{"formula": "MgSn₅Te₆(010) surface", "sg": "C2/m", "case": "thickness t = 13.2 Å", "xc": "HSE06 hybrid DFT", "remark": "doubtful: it includes the strain energy of another functional's geometry", "surface energy [J/m²]": 0.22}
{"formula": "YTiNO2", "sg": "I212121", "case": "neutral Ti vacancy, 40-atom cell, from the pure elements", "xc": "SevenNet-l3i5+D3(BJ) (machine-learned potential)", "formation energy [eV]": 7.24}
{"formula": "AlLaO₆W", "sg": "P312", "xc": "DFT (PBEsol)", "remark": "doubtful", "hole mass (harmonic mean over directions) [m_e]": 1.662}
{"formula": "HgZnS2", "sg": "P-4m2", "case": "P substituting for S, 1 in 16", "xc": "r2SCAN meta-GGA", "substitution energy [eV]": 1.93}
{"formula": "AgGa₆La", "sg": "P4/mmm", "case": "point defect V_Ag⁰, relative to the pure elements, supercell of 32 atoms", "xc": "r2SCAN+SOC", "remark": "doubtful: it includes the strain energy of another functional's geometry", "formation energy [eV]": 0.34}
{"formula": "Al₂AsGa₂Sb₃", "sg": "P3m1", "case": "point defect V_Sb⁰ (next to 1 Al and 3 Ga), relative to the pure elements, supercell of 32 atoms", "xc": "DFT (PBEsol)", "formation energy [eV]": 2.75}
{"formula": "AuInScZn(110) surface", "sg": "F-43m", "case": "thickness t = 11.7 Å", "xc": "r2SCAN meta-GGA", "work function [eV]": 4.29}
{"formula": "CuNi₄Pt₂Rh", "sg": "I4/mmm", "xc": "MACE-MPA-0 (machine-learned potential)", "shear modulus (Hill average) [GPa]": 91.57, "Young's modulus (Hill average) [GPa]": 240.4, "elastic constant C11 [GPa]": 345.6, "elastic constant C12 [GPa]": 124.3, "elastic constant C13 [GPa]": 177.0, "elastic constant C33 [GPa]": 278.5}
{"formula": "CMoW(100) surface", "sg": "Pca2₁", "case": "thickness t = 6.0 Å", "xc": "r2SCAN meta-GGA", "mean distance to the nearest neighbour [Å]": 2.069, "distance between the film's outermost nuclei [Å]": 4.660, "shortest distance between two atoms [Å]": 2.037}
{"formula": "P₂S₆Th", "sg": "P4₂/m", "case": "point defect V_P⁰, relative to the pure elements, supercell of 36 atoms", "xc": "SOGGA", "remark": "doubtful: it includes the strain energy of another functional's geometry", "formation energy [eV]": 3.34}
{"formula": "AsB₄PSb₂", "sg": "Pmm2", "case": "point defect N_As, 1-in-8 replacement", "xc": "rev-vdW-DF2", "remark": "doubtful: it includes the strain energy of another functional's geometry", "substitution energy [eV]": 1.47}
{"formula": "WPt", "sg": "Amm2", "xc": "DFT (PBEsol)", "density of states within about 0.4 eV of the Fermi level [states/eV per atom]": 0.596}
{"formula": "Au₂Nb", "sg": "P6/mmm", "case": "point defect Y_Nb, 1-in-9 replacement", "xc": "DFT (PBEsol)", "density of states within about 0.4 eV of the Fermi level [states/eV per atom]": 0.324}
{"formula": "nickel disulphide(100) surface", "sg": "Pnnm", "case": "thickness t = 18.1 Å", "xc": "DFT-LDA", "work function [eV]": 5.33}
{"formula": "ordered W₀.₅Mo₀.₅Pt", "sg": "P4/mmm", "case": "point defect V_Pt⁰, relative to the pure elements, supercell of 32 atoms", "xc": "HSE06 hybrid DFT", "remark": "doubtful: it includes the strain energy of another functional's geometry", "formation energy [eV]": 3.23}
{"formula": "GeHfRh(10-10) surface", "sg": "P-62m", "case": "thickness t = 22.7 Å", "xc": "r2SCAN+SOC", "remark": "doubtful: it includes the strain energy of another functional's geometry", "surface energy [J/m²]": 2.38}